Calculated properties

Compound & Space group & Theory & Formation energy from the elements [eV per atom] \\
\hline
Y₂CICl & P3m1, No. 156 & rev-vdW-DF2 & -1.38 \\